ordered CuSi0.5Ge0.5O3 in Pmm2 by PBEsol+SOC (remark: doubtful: it includes the strain energy of another functional's geometry) => formation energy referenced to the Pmma phases of CuSiO3 and CuGeO3 18.66 meV atom⁻¹